Computed values

r²SCAN+rVV10 predicts that a single Ta adatom at an A step (with a square microfacet) of Ir(111) has a distance to the nearest Ir atom (at the step's foot) of 2.48 Å, a Bader charge (at the step's foot) of 1.43 e and a magnitude of its Hirshfeld spin moment (at the step's foot) of 0.00 μB.